a V_O–S pair near the orthorhombic Hf<sub>0.5</sub>Zr<sub>0.5</sub>O<sub>2</sub>(100)/amorphous SiO<sub>2</sub> heterointerface (0.3 Å into the orthorhombic Hf0.5Zr0.5O2 from interface 1) was studied in HISS (remark: one site in one model; the defect moves or rebonds away from this site; includes a wider rearrangement of the stack; its depth differs with its charge; the same calculation in HSE06 missed its lab check), where its E<sub>t</sub> − E<sub>V</sub> (+4/+2, o-Hf<sub>0.5</sub>Zr<sub>0.5</sub>O<sub>2</sub>) equals 2.99 eV.